{"formula": "Bi₂MnSe₂Te₂", "sg": "R-3m", "case": "neutral V_Se, 28-atom supercell, referenced to the pure elements", "xc": "DFT-LDA", "remark": "doubtful: it includes the strain energy of another functional's geometry", "E_f [eV]": 2.47}
{"formula": "GeN₄SiSn", "sg": "P2₁/m", "case": "neutral N_Ge, 28-atom supercell, referenced to the pure elements", "xc": "DFT (PBE)", "E_f [eV]": 6.90}